monoclinic Mn2LiO4 (space group C2/m); r2SCAN+U; bulk over shear modulus: 1.98; longitudinal sound speed: 7.21 km/s; transverse sound speed: 3.96 km/s; mean sound speed: 4.41 km/s; Debye temperature: 608 K; minimum lattice thermal conductivity: 1.8 W/(m K)
rhombohedral RhAuF6 (space group R-3); r2SCAN meta-GGA; site moments (Au): 0.82 μB; site moments (Rh): 0.32 μB; site moments (F): 0.12 μB
Cs2Rb3LiI6 (space group C2/m); r2SCAN+rVV10; volume: 47.7 Å³ per atom
monoclinic AuPS2 (space group Cm); r2SCAN+rVV10; mean electron mass: 0.40 electron masses